We ran LC-ωPBE-D3(BJ)/SMD//B3LYP-D4 on the Si–N bond-breaking reaction between OH⁻ and a cluster mimicking silicon nitride (Si(NH2)2(OH)-N(SiH3)2) under aqueous conditions (3 further explicit waters, etchant at 1 mol/L, an alternative to the lowest path found, associative path) (remark: this method missed its lab check; ωB97M-V's Si-N barriers are far below those from measured etch rates) and found that its Gibbs free energy barrier at 25 °C (largest rise from the reactants or any preceding minimum) is 68.7 kJ mol⁻¹.

When the aqueous cleavage of the Ge-Si bond of Ge(OSiH3)3-SiH3 (a cluster model of SiGe under its native oxide) by HF (3 further explicit waters, etchant at 1 mol/L, an alternative to the lowest path found, associative path) is calculated with ωB97M-V/C-PCM//B3LYP-D4 (remark: this method missed its lab check; ωB97M-V's barriers for Ge and SiGe are far above those from measured etch rates), the Gibbs free energy barrier at 25 °C (largest rise from the reactants or any preceding minimum) is 207.3 kJ mol⁻¹.

We ran LC-ωPBE-D3(BJ)/SMD//B3LYP-D4 on the aqueous cleavage of the Sn-O bond of Sn(OH)3-OIn(OH)2(H2O) (a cluster model of an oxide of In, Ga, Zn or Sn, such as IGZO or ITO) by oxalic acid (3 further explicit waters, etchant at 1 mol/L, a path on which the metal first binds the new group) (remark: this method missed its lab check; the metal has fewer neighbors than in many solids, so may react far more easily than its film; the metal may hold too few waters; ωB97M-V's barriers on metals are below measured ones; forms with a further bridge, which can be much lower, were left out) and found that its Gibbs free energy barrier at 25 °C (largest rise from the reactants or any preceding minimum) is 70.8 kJ mol⁻¹ and its log10 of the Eyring rate constant per bond (s⁻¹) at 25 °C and 1 M etchant is 0.4.

When the aqueous cleavage of the B-O bond of [BF3-OH]⁻ by HF with H3O⁺ (3 further explicit waters, etchant at 1 mol/L, its parts already together, direct path with no adduct) is calculated with ωB97M-V/C-PCM//B3LYP-D4 (remark: this method missed its lab check), the Gibbs free energy barrier at 25 °C (largest rise from the reactants or any preceding minimum) is 63.5 kJ mol⁻¹ and the lg(k/s⁻¹) per bond from Eyring theory at 25 °C and c(preassociated etchant) = 1 mol/L is 1.7.

We ran ωB97M-V/C-PCM//B3LYP-D4 on the Si-N bond-breaking reaction in wet etching of silicon nitride by aqueous HF plus H3O⁺ (cluster model Si(NHSiH3)F2-NHSiH3) (3 further explicit waters, etchant at 1 mol/L, its parts already together, associative path) (remark: this method missed its lab check; ωB97M-V's Si-N barriers are far below those from measured etch rates) and found that its Gibbs free energy barrier at 25 °C (largest rise from the reactants or any preceding minimum) is 59.0 kJ mol⁻¹ and its lg(k/s⁻¹) per bond from Eyring theory at 25 °C and c(preassociated etchant) = 1 mol/L is 2.5.

We ran LC-ωPBE-D3(BJ)/SMD//B3LYP-D4 on the aqueous cleavage of the Si-C bond of Si(OSiH3)(OH)2-CH3 (a cluster model of a low-k organosilicate) by F⁻ (3 further explicit waters, etchant at 1 mol/L, associative path) (remark: this method missed its lab check) and found that its Gibbs free energy barrier at 25 °C (largest rise from the reactants or any preceding minimum) is 179.7 kJ mol⁻¹ and its log10 of the Eyring rate constant per bond (s⁻¹) at 25 °C and 1 M etchant is -18.7.

We ran ωB97M-V/C-PCM//B3LYP-D4 on the aqueous cleavage of the Si-Ge bond of SiH2(GeH3)-GeH3 (a cluster model of SiGe) by HO2⁻ (keeping its O-O bond) (3 further explicit waters, etchant at 1 mol/L, associative path) (remark: this method missed its lab check; ωB97M-V's barriers for Ge and SiGe are far above those from measured etch rates) and found that its Gibbs free energy barrier at 25 °C (largest rise from the reactants or any preceding minimum) is 29.9 kJ mol⁻¹ and its log10 of the Eyring rate constant per bond (s⁻¹) at 25 °C and 1 M etchant is 7.6.

We ran ωB97M-V/SMD//B3LYP-D4 on the reaction of H2O2 with Si(OH)2F–OSiH3 (model compound for SiO2) in water that cleaves the Si–O linkage but not the reagent's O–O bond (3 further explicit waters, etchant at 1 mol/L, associative path) (remark: this method missed its lab check) and found that its Gibbs free energy barrier at 25 °C (largest rise from the reactants or any preceding minimum) is 77.6 kJ mol⁻¹, its log10 of the Eyring rate constant per bond (s⁻¹) at 25 °C and 1 M etchant is -0.8 and its decimal logarithm of the second-order Eyring rate coefficient per bond in dm³ mol⁻¹ s⁻¹ at 25 °C and infinite dilution is -0.8.

We ran ωB97M-V/SMD//B3LYP-D4 on Ti–O bond cleavage in Ti(OH)3-OTi(OH)3 (TiO2 cluster model) by HF2⁻ and NH4⁺ in aqueous solution (3 further explicit waters, etchant at 1 mol/L, its parts already together, a path on which the metal first binds the new group) (remark: this method missed its lab check; the metal has fewer neighbors than in many solids, so may react far more easily than its film; the metal may hold too few waters; ωB97M-V's barriers on metals are below measured ones; forms with a further bridge, which can be much lower, were left out) and found that its Gibbs free energy barrier at 25 °C (largest rise from the reactants or any preceding minimum) is 53.2 kJ mol⁻¹ and its lg(k/s⁻¹) per bond from Eyring theory at 25 °C and c(preassociated etchant) = 1 mol/L is 3.5.

We ran PBE0-D3(BJ)/SMD//B3LYP-D4 on aqueous-phase scission of the indium–oxygen bond in In(OH)F(H2O)-OIn(OH)2(H2O) (a molecular model for In2O3) by the OH⁻ ion (3 further explicit waters, etchant at 1 mol/L, hydrolysis) (remark: this method missed its lab check; the metal has fewer neighbors than in many solids, so may react far more easily than its film; the metal may hold too few waters; ωB97M-V's barriers on metals are below measured ones; forms with a further bridge, which can be much lower, were left out) and found that its Gibbs free energy barrier at 25 °C (largest rise from the reactants or any preceding minimum) is 29.2 kJ mol⁻¹ and its log10 of the Eyring rate constant per bond (s⁻¹) at 25 °C and 1 M etchant is 7.7.

We ran r2SCAN-D4/SMD//B3LYP-D4 on aqueous-phase scission of the germanium–silicon bond in Ge(OH)2F-SiH3 (a molecular model for SiGe) by the OH⁻ ion (3 further explicit waters, etchant at 1 mol/L, an alternative to the lowest path found, associative path) (remark: this method missed its lab check; ωB97M-V's barriers for Ge and SiGe are far above those from measured etch rates) and found that its Gibbs free energy barrier at 25 °C (largest rise from the reactants or any preceding minimum) is 116.0 kJ mol⁻¹.

When the aqueous cleavage of the Ge-Si bond of GeH2-Si on an edge of a ten-atom cage cut from silicon and capped with H, as on a (100) face, with Si elsewhere (a cluster model of SiGe) by HF (3 further explicit waters, etchant at 1 mol/L, direct path with no adduct) is calculated with ωB97M-V/C-PCM//B3LYP-D4 (remark: this method missed its lab check; ωB97M-V's barriers for Ge and SiGe are far above those from measured etch rates), the Gibbs free energy barrier at 25 °C (largest rise from the reactants or any preceding minimum) is 189.1 kJ mol⁻¹ and the log10 of the Eyring rate constant per bond (s⁻¹) at 25 °C and 1 M etchant is -20.3.

When the aqueous cleavage of the Si-N bond of Si(NH2)3-NH2 (a cluster model of silicon nitride) by water (helped by ethylenediamine) (3 further explicit waters, etchant at 1 mol/L, associative path) is calculated with ωB97M-V/C-PCM//B3LYP-D4 (remark: this method missed its lab check; ωB97M-V's Si-N barriers are far below those from measured etch rates), the Gibbs free energy barrier at 25 °C (largest rise from the reactants or any preceding minimum) is 68.0 kJ mol⁻¹ and the log10 of the Eyring rate constant per bond (s⁻¹) at 25 °C and 1 M etchant is 0.9.

When Si–N bond cleavage in SiH2(NH2)–NHSiH3 (cluster model of H-rich nitride or polysilazane) by HF in aqueous solution (3 further explicit waters, etchant at 1 mol/L, a second alternative to the lowest path found, associative path) is calculated with r2SCAN-D4/SMD//B3LYP-D4 (remark: this method missed its lab check; ωB97M-V's Si-N barriers are far below those from measured etch rates), the Gibbs free energy barrier at 25 °C (largest rise from the reactants or any preceding minimum) is 78.4 kJ mol⁻¹.

When the aqueous oxidation of the Ge-Ge bond of GeH2(GeH3)-GeH3 (a cluster model of germanium) by H2O2 with H3O⁺ (3 further explicit waters, etchant at 1 mol/L, its parts already together, one-step oxidation) is calculated with PBE0-D3(BJ)/SMD//B3LYP-D4 (remark: this method missed its lab check; ωB97M-V's barriers for Ge and SiGe are far above those from measured etch rates), the Gibbs free energy barrier at 25 °C (largest rise from the reactants or any preceding minimum) is 127.9 kJ mol⁻¹ and the lg(k/s⁻¹) per bond from Eyring theory at 25 °C and c(preassociated etchant) = 1 mol/L is -9.6.

We ran r2SCAN-D4/SMD//B3LYP-D4 on the aqueous cleavage of the Ge-Si bond of Ge(SiH3)(OH)2-SiH3 (a cluster model of SiGe) by HO2⁻ (keeping its O-O bond) (3 further explicit waters, etchant at 1 mol/L, associative path) (remark: this method missed its lab check; ωB97M-V's barriers for Ge and SiGe are far above those from measured etch rates) and found that its Gibbs free energy barrier at 25 °C (largest rise from the reactants or any preceding minimum) is 78.0 kJ mol⁻¹ and its log10 of the Eyring rate constant per bond (s⁻¹) at 25 °C and 1 M etchant is -0.9.